Calculated properties

Compound & Space group & System & Functional & Result & observed \\
\hline
GaBr & P-3m1 & - & PBEsol with the coupling to phonons & γ 1.70 mJ/(mol K²) & - \\
BaPdSi₃ & I4mm & - & DFT (r2SCAN) & mean absorption cross section per unit volume of a small sphere in water at wavelengths from 700 to 1350 nm 6.3 μm² per μm³; mean absorption cross section per unit volume of a small sphere in water at wavelengths from 400 to 700 nm 14.2 μm² per μm³ & - \\
La₃CuIn₅ & P6̄2m & - & DFT (PBEsol) & formation energy from the elements -0.50 eV per atom & - \\
LiPt₂Zn & I4/mmm & - & DFT (r2SCAN) & V/N 13.3 Å³/atom & - \\
BaRhSn₂Sb & I4mm & - & DFT (r2SCAN) & ρ 7.43 g/cm³; cohesive energy (E_coh) 4.03 eV per atom; DOS at EF 0.321 per eV per atom & - \\
Y4MgCo6Ge6 & Im-3m & - & PET-OMAD, quasi-harmonic to first order, on a structure that the potential relaxed and DFT didn't & αc (300 K, MLIP) 10.8 ×10⁻⁶ K⁻¹ & - \\
KNbBr2Cl6 & P-1 & no spin & optB86b-vdW & ρ 2.94 g/cm³ & - \\
ordered RbMg₀.₅Cd₀.₅I₃ & Fm3̄m & - & r2SCAN+rVV10, averaged at 300 K & mean hole effective mass mh* 1.12 m_0 & - \\
double half-Heusler Ti₂FeNiSb₂ & I4̄2d & - & DFT (r2SCAN) & ρ 7.42 g/cm³; signed distance to the hull of all other phases (positive above) -71 meV atom⁻¹; cohesive energy (E_coh) 4.54 eV per atom & - \\
Be4IBrF6 & C2 & - & DFT (r2SCAN) & mp* (large electron polaron) 0.707 m_0; Fröhlich coupling constant for electrons 1.88; electron Fröhlich polaron binding energy E_pol 149.0 meV; dimensionless Fröhlich parameter α (holes) 5.57; ⟨ħω_LO⟩ 77 meV; optical dielectric constant entering the Fröhlich polaron model 2.27 & - \\
Ti₂CSb & P6₃/mmc & - & DFT (r2SCAN) & ρ(300 K) for 8 nm × 8 nm wire from r2SCAN 31.0 μΩ-cm & - \\
I & Cmcm & - & r2SCAN+rVV10 & ρ 5.07 g/cm³; cohesive energy (E_coh) 1.47 eV per atom & I (orthorhombic, Cmce): cohesive energy = 1.11 eV per atom; I2 (rhombic, Cmce): density = 4.93 g/cm³ \\